Calculated properties

compound  symmetry  case  functional  density of states within about 0.4 eV of the Fermi energy [states/eV per atom]
CaCoIn  Pnma  P = 0.5 GPa  r²SCAN+SOC  0.973